DFT results

Formula, Space group, System, Method, Result
tetragonal ordered Al0.2Sc0.8N, #87, "+1.5% uniaxial strain along [001], other dimensions held", PET-MAD-S 1.6 (machine-learned potential), energy difference ΔE with respect to the unstrained lattice 2.703 meV per atom; axial stress under uniaxial loading (tensile positive) 5.320 GPa
ordered W0.5Mo0.5S2, -, "sheet, -0.75% biaxial strain in its plane", DFT (PBE), energy difference ΔE with respect to the unstrained lattice 2.008 meV per atom; mean in-plane 2D stress (positive = tensile) -1.311 N/m
Ta2O5, Cmmm, -3% uniaxial strain along [100], PET-OMat-S (machine-learned potential), energy difference ΔE with respect to the unstrained lattice 9.816 meV per atom; axial stress under uniaxial loading (tensile positive) -7.284 GPa
Ga3AlAs4, Pm, +1% biaxial strain in the (001) plane, PET-OMAD-S (machine-learned potential), energy difference ΔE with respect to the unstrained lattice 2.151 meV per atom; average in-plane stress (tensile positive) 1.484 GPa
hexagonal manganese bismuth, #194, +2.4% biaxial strain in the (0001) plane, SevenNet-l3i5 (machine-learned potential), energy difference ΔE with respect to the unstrained lattice 6.194 meV per atom; average in-plane stress (tensile positive) 1.750 GPa
tetragonal ordered Mg0.5Zn0.5O, #123, "+3% uniaxial strain along [110], other dimensions held", PET-OMat-S (machine-learned potential), energy difference ΔE with respect to the unstrained lattice 5.679 meV per atom; axial stress under uniaxial loading (tensile positive) 5.784 GPa
monoclinic ordered Sn0.25Ge0.375Si0.375, #6, "+2.4% biaxial strain in the (001) plane, other dimensions held", PET-OMAD-S (machine-learned potential), energy difference ΔE with respect to the unstrained lattice 12.38 meV per atom; average in-plane stress (tensile positive) 3.202 GPa
monoclinic ordered Ge0.25Si0.75O2, #5, +3% biaxial strain in the (001) plane, rigid-ion Morse (force field), energy difference ΔE with respect to the unstrained lattice 2.345 meV per atom; average in-plane stress (tensile positive) 0.593 GPa